First-principles data

| Formula | Space group | System | Method | Median free path (heat carriers) [nm] | Median speed (heat carriers) [km/s] | Median lifetime (heat carriers) [ps] |
|---|---|---|---|---|---|---|
| tetragonal AgPb4O4Cl | P4/n | T/K = 300 | r2SCAN+rVV10 | 29 | 1.2 | 20 |
| orthorhombic SrCuO2 | Cmcm | T/K = 300 | r2SCAN | 32 | 3.2 | 9.6 |
| perovskite Mn2FeSbO6 | - | T/K = 600 | r2SCAN+U | 5.6 | 3.1 | 2.0 |
| perovskite SmTiO3 | - | T/K = 600 | r2SCAN+U | 20 | 2.8 | 6.1 |
| half-Heusler LuPtSb | - | T/K = 300 | r2SCAN | 36 | 1.8 | 18 |
| triclinic Ba2CrN3 | P-1 | T/K = 300 | r2SCAN | 44 | 2.5 | 15 |
| cubic Nb3Rh | Pm-3n | T/K = 600 | r2SCAN | 26 | 2.4 | 12 |
| Y3CuSnS7 | P63 | at 300 K | r2SCAN | 24 | 2.2 | 8.8 |
| huntite-type NdFe3(BO3)4 | - | T/K = 600 | r2SCAN+U | 2.6 | 2.6 | 0.97 |
| hexagonal RbSnIO6 | P6322 | T/K = 600 | r2SCAN | 8.7 | 2.4 | 4.2 |
| monoclinic Ba2NbN3 | C2/c | T/K = 600 | r2SCAN | 8.1 | 2.2 | 4.0 |
| trigonal PdTiTeO6 | P-31c | T/K = 300 | r2SCAN | 49 | 2.9 | 16 |
| cubic InGa3N4 | P-43m | T/K = 300 | r2SCAN | 240 | 3.5 | 58 |
| potassium electro-sodalite (K4Al3Si3O12) | - | T/K = 300 | r2SCAN | 17 | 3.3 | 5.7 |
| CrGeNbO6 | P42nm | at 300 K | r2SCAN+U | 46 | 4.1 | 8.3 |
| orthorhombic La3FeO6 | Cmc21 | T/K = 600 | r2SCAN+U | 21 | 2.6 | 5.7 |
| orthorhombic La2ZrO5 | Pnma | T/K = 300 | r2SCAN | 15 | 2.9 | 5.1 |
| InCrO3 | R-3 | at 300 K | r2SCAN+U | 130 | 3.5 | 30 |
| half-Heusler TiRhSb | F-43m | at 300 K | r2SCAN | 110 | 2.7 | 31 |
| LiCaAlF6 | P-31c | at 300 K | r2SCAN | 22 | 3.4 | 4.8 |
| orthorhombic LiMg2ReN4 | Pmn21 | T/K = 600 | r2SCAN | 28 | 3.1 | 8.9 |
| monoclinic CdAl4O7 | C2/c | T/K = 300 | r2SCAN | 49 | 3.2 | 14 |
| orthorhombic RhSn2 | Cmce | T/K = 300 | r2SCAN | 28 | 2.2 | 9.8 |
| tetragonal Zr3Te | I-4 | T/K = 600 | r2SCAN | 18 | 2.3 | 7.3 |
| BaFe2(P2O7)2 | P-1 | at 600 K | r2SCAN+U | 6.1 | 2.7 | 2.6 |
| orthorhombic TaRh2 | Pnma | T/K = 300 | r2SCAN | 9.7 | 1.9 | 5.1 |
| AgZn3(CO3)4 | C2 | at 600 K | r2SCAN | 7.6 | 2.8 | 2.3 |
| monoclinic Sr4Cu2O7 | P21/c | T/K = 300 | r2SCAN | 35 | 3.2 | 9.4 |
| CdHPO3 | R-3 | at 600 K | r2SCAN | 11 | 2.4 | 4.1 |
| orthorhombic Ti2Ge3Si | Pmma | T/K = 300 | r2SCAN | 43 | 3.2 | 12 |
| tetragonal Li2B4O7 | I41cd | T/K = 300 | r2SCAN | 22 | 3.9 | 5.9 |
| Sr2Cu(BO3)2 | C2/m | at 600 K | r2SCAN | 2.9 | 2.7 | 1.1 |